Task: estimate the DFT-PBEsol result for Ni<sub>4</sub>SiAs<sub>3</sub> (P-6m2).
Answer: volume per atom 13 Å³ per atom

Task: estimate the DFT-PBEsol result for Zr<sub>4</sub>NiPd (I422).
Answer: average DOS within approximately ±0.2 eV of the Fermi level 1.111 states/eV per atom, Hill shear modulus 22.02 GPa, modulus of elasticity (Hill average) 62.60 GPa, elastic stiffness coefficient c<sub>11</sub> 178.8 GPa, elastic stiffness coefficient c<sub>12</sub> 134.0 GPa and elastic stiffness coefficient c<sub>13</sub> 96.15 GPa

Task: estimate the evGW@r2SCAN result for Sc<sub>2</sub>InN<sub>3</sub> (C2/m).
Answer: theoretical E<sub>gap</sub> 2.1 eV

Q: What does TASK give for Cu<sub>2</sub>TlBSe<sub>4</sub> (I-4)?
A: The reciprocal of the direction-averaged inverse hole effective mass is 0.180 m₀.